When Sr$_{2}$Mg(BO$_{3}$)$_{2}$ [No. 166] is calculated with r2SCAN, the heat of formation is -3.04 eV/atom. We ran r2SCAN on HfZrSi [No. 69] and found that its heat of formation is -0.81 eV/atom. We ran r2SCAN+rVV10 on La$_{3}$P$_{2}$Te [No. 164] and found that its heat of formation is -1.90 eV/atom. When CoPdO$_{4}$ [No. 44] is calculated with r2SCAN+U, the heat of formation is -0.67 eV/atom. When TbAc$_{2}$InO$_{6}$ [No. 14] is calculated with r2SCAN, the heat of formation is -3.26 eV/atom. We ran r2SCAN+rVV10 on MgTe [No. 176] and found that its heat of formation is -0.93 eV/atom. In the lab, MgTe (wurtzite, P63mc) shows a formation enthalpy of -209.2 kJ/mol (298 K). We ran r2SCAN on Na$_{2}$PtF$_{6}$ [No. 150] and found that its heat of formation is -2.31 eV/atom. We ran r2SCAN on Y2TiRh4P3 [P-4m2] and found that its heat of formation is -1.21 eV/atom. When RbRa4O5 [C2/m] is calculated with r2SCAN, the heat of formation is -2.21 eV/atom. We ran r2SCAN on La$_{7}$Bi [No. 225] and found that its heat of formation is -0.28 eV/atom. When CsIrP$_{4}$O$_{12}$ [No. 4] is calculated with r2SCAN, the heat of formation is -2.09 eV/atom. We ran r2SCAN on Co$_{4}$Ir$_{5}$ [No. 71] and found that its heat of formation is 0.07 eV/atom. We ran r2SCAN+U+rVV10 on AlCrO$_{2}$Cl$_{2}$ [No. 25] and found that its heat of formation is -2.29 eV/atom. When Nb$_{2}$PSe$_{10}$ [No. 18] is calculated with r2SCAN+rVV10, the heat of formation is -0.51 eV/atom. We ran r2SCAN on Mn2Ni5Pt [Pbam] and found that its heat of formation is -0.27 eV/atom. When InSn2Bi [I4/mmm] is calculated with r2SCAN+rVV10, the heat of formation is 0.09 eV/atom. When NaLiSiAs$_{2}$ [No. 12] is calculated with r2SCAN, the heat of formation is -0.46 eV/atom. We ran r2SCAN+U on Cr$_{3}$TeO$_{8}$ [No. 186] and found that its heat of formation is -1.84 eV/atom. When Y$_{5}$In$_{6}$ [No. 71] is calculated with r2SCAN, the heat of formation is -0.52 eV/atom. When BaSn$_{3}$Sb$_{2}$ [No. 12] is calculated with r2SCAN+rVV10, the heat of formation is -0.38 eV/atom. When RbTlSnCl$_{4}$ [No. 107] is calculated with r2SCAN+rVV10, the heat of formation is -1.46 eV/atom. When Ni3Pd2Pt6 [P-1] is calculated with r2SCAN, the heat of formation is -0.06 eV/atom. When Ba$_{2}$TiIrO$_{6}$ [No. 225] is calculated with r2SCAN, the heat of formation is -2.63 eV/atom. When Mg3ZnN [Pm-3m] is calculated with r2SCAN, the heat of formation is -0.38 eV/atom.